LDA on PBEsol geometries run on copper (Cu) (Fm-3m), random distribution of Co on the Cu sublattice, 2.9 per 100 host sites, ferromagnetic initial configuration (remark: a cell was relaxed with other moments than it ended with) finished: Fermi-level DOS per atom = 0.35 states/(eV atom)
DFT (PBEsol) run on cobalt (Co) (P63/mmc), unsupported nanowire of diameter 1.52 nm with its axis along [2-1-10], made, 43 atoms per unit cell (remark: a lower magnetic state may have been missed) finished: Fermi-level DOS per atom = 0.890 states/(eV atom)
PBEsol + non-self-consistent spin-orbit coupling on rescaled r2SCAN geometries run on hafnium disilicide (HfSi2) (Cmcm), free-standing (110) slab, 1.89 nm thick,, 32-layer slab, Si-terminated on both sides, outermost Si–Si interlayer spacing 0.38 Å before relaxation finished: Fermi-level DOS per atom = 0.267 states/(eV atom)
DFT (PBEsol) run on zirconium trialuminide (Al3Zr) (I4/mmm), C atoms dispersed at random in the lattice interstices, tetragonal D0_23, ratio of defects to lattice sites 5.8:100 finished: Fermi-level DOS per atom = 0.37 states/(eV atom)
DFT (PBEsol) run on a-W45Si30C25, prepared by the melt-quenching technique (remark: some light atoms bonded to each other; not fully relaxed; a learned potential made the glass) finished: DOS(EF) = 0.39 states/(eV atom)
r2SCAN on PBEsol geometries run on cobalt disilicide (CoSi2) (Fm-3m), random distribution of Cu on the Co sublattice, 5.8 defects per 100 lattice sites, i.e. 17% of the Co sublattice finished: Fermi-level DOS per atom = 0.23 states/(eV atom)
r2SCAN on PBEsol geometries run on lutetium monosilicide (LuSi) (Cmcm), random distribution of Si on the Lu sublattice, 6.2 defects per 100 lattice sites, i.e. 12% of the Lu sublattice (remark: many defects may have changed form on relaxing) finished: Fermi-level DOS per atom = 0.42 states/(eV atom)
RPBE on rescaled r2SCAN geometries run on tantalum carbide (TaC) (Fm-3m), unsupported nanowire of diameter 0.79 nm with its axis along [110], made, modeled as a periodic Ta7C7 cell of 14 atoms (remark: functionals differ widely on its moments) finished: Fermi-level DOS per atom = 0.677 states/(eV atom)
LDA on PBEsol geometries run on rhodium metal (Rh) (Fm-3m), random distribution of F on the Rh sublattice, 5.8 for every 100 atomic sites of the perfect crystal (remark: many defects may have changed form on relaxing) finished: Fermi-level DOS per atom = 1.3 states/(eV atom)
LDA on PBEsol geometries run on W (Im-3m), randomly placed Ir atoms on W sites, 12.0 per 100 lattice sites finished: Fermi-level DOS per atom = 0.67 states/(eV atom)
PBEsol on rescaled r2SCAN geometries run on W2N (I41/amd), free-standing 0.59 nm diameter [001] nanowire, 18 atoms per repeat, as W12N6 (remark: functionals differ widely on its moments) finished: Fermi-level DOS per atom = 0.299 states/(eV atom)
r2SCAN on PBEsol geometries run on molybdenum (Mo) (Im-3m), random distribution of Cr on the Mo sublattice, 6.0 per 100 host sites, ferromagnetic initial configuration (remark: this functional tends to overestimate metals' moments) finished: Fermi-level DOS per atom = 0.53 states/(eV atom)
LDA on PBEsol geometries run on aluminum (Al) (Fm-3m), random distribution of Pt on the Al sublattice, 12.0 for every 100 atomic sites of the perfect crystal finished: Fermi-level DOS per atom = 0.36 states/(eV atom)
r2SCAN meta-GGA run on copper dialuminide (CuAl2) (I4/mcm), free-standing (100) slab, 1.1 nm thick,, ordered fluorine adsorption at 3.5 atoms/nm² on the upper face of a slab of 11 atomic planes, each side ending in Al initially 1.09 Å from the Al plane beneath (remark: partly reconstructed from the ideal cut) finished: electronic density of states D(EF) per atom of the conducting material = 0.342 states/(eV atom)
LDA on PBEsol geometries run on TiSi2 (Fddd), randomly placed Rh atoms on Ti sites, 11.9 per 100 lattice sites, or 36% of the Ti sites finished: Fermi-level DOS per atom = 0.36 states/(eV atom)
LDA on PBEsol geometries run on a-Ru35Ti65, prepared by the melt-quenching technique (remark: one sample is partly crystalline; a learned potential made the glass) finished: DOS(EF) = 1.1 states/(eV atom)